Computed values

Ca3LaPd4 (space group P4/mmm), Mg substituting for Ca (next to 6 Ca and 8 Pd), 1 in 12 by DFT (PBEsol) (remark: doubtful) -> density of states within about 0.4 eV of the Fermi level 0.399 states/eV per atom
tetragonal Pd6 Ta1 V1 (space group P4/mmm), point defect Nb_Ta, 1 in 4 by DFT (PBEsol) -> density of states within about 0.4 eV of the Fermi level 0.769 states/eV per atom, net spin moment of the cell 8.958 μB, largest spin moment on one atom 1.978 μB
YRh2Sn (space group I4/mmm), In substituting for Sn, 1 in 8 by HSE06 hybrid DFT -> density of states within about 0.4 eV of the Fermi level 0.263 states/eV per atom
A15 Mo3Pt (space group Pm-3n), point defect Ni_Mo, 1 in 24 by r2SCAN meta-GGA -> density of states within about 0.4 eV of the Fermi level 0.917 states/eV per atom
orthorhombic As1 La2 Se1 (space group Pmmn), point defect V_La^{×} (next to 2 As and 4 Se), 32-atom cell by HSE06 hybrid DFT -> density of states within about 0.4 eV of the Fermi level 0.258 states/eV per atom
HfVS2Se2, Te substituting for Se (next to 2 Hf and 1 V) in a sheet, 1 in 12 by HSE03 -> density of states within about 0.4 eV of the Fermi level 0.171 states/eV per atom, spin polarisation near the Fermi level 26.34 %, net spin moment of the cell 7.878 μB, largest spin moment on one atom 1.692 μB
tetragonal Ca2 Mn1 Pd9 (space group P4/mmm), point defect V_Pd^{×} (site 1 of 4), 24-atom cell by r2SCAN meta-GGA -> density of states within about 0.4 eV of the Fermi level 0.669 states/eV per atom, spin polarisation near the Fermi level -4.93 %, net spin moment of the cell 9.855 μB, largest spin moment on one atom 4.255 μB
Ba3Ta4O12 (space group Im-3m), Sb substituting for Ta, 1 in 8 by DFT (PBEsol) -> density of states within about 0.4 eV of the Fermi level 0.093 states/eV per atom